DFT results

With LAK on r2SCAN geometries, we obtain for an O atom (bonded to 3 In and 1 Zn; to 2 In and 1 Zn without the defect; 2.45 Å from the defect) at interstitial H (charge -1; as H on metal; nearest metals In at 1.9 Å, In at 2.0 Å, Zn at 3.1 Å, Zn at 3.2 Å and In at 3.3 Å) in amorphous indium gallium zinc oxide with an atomic ratio of In:Ga:Zn = 2:1:2 (remark: such values missed their lab check; a learned potential made the glass; the structure isn't a minimum in HSE06; usually not the lowest form at this charge) a NQCC C_Q for ¹⁷O of 2.31 MHz.
With r2SCAN+rVV10//rev-vdW-DF2, we obtain for CH adsorbed on Rh(111) precovered with 15.9 Si per nm² (1.01 nm² cell) (remark: the same calculation in rev-vdW-DF2 missed its lab check on clean surfaces; the slab's lower magnetic state isn't used) a formation energy ΔE$_f$ with respect to gaseous CH$_4$ and H$_2$ of 0.93 eV and an adsorption energy penalty vs. the clean surface (positive = weaker binding) of 0.33 eV.